Calculated properties

Crystal  Space group  Method  Result
rhombohedral As8 Li16 O1 Ta2  R-3  PBEsol  hole effective mass m_h* harmonically averaged over directions 0.946 mₑ
W2Nb2SSe7  P3m1  PBE+D3(BJ)  cell volume per atom 20.1 Å³ per atom
orthorhombic C4 Nb1 Ta2 V1  Pmm2  r2SCAN  cell volume per atom 10.7 Å³ per atom
Ge2SSe  Pmc21  rVV10  total energy with respect to the Pmn21-ordered phase 0.357 meV/atom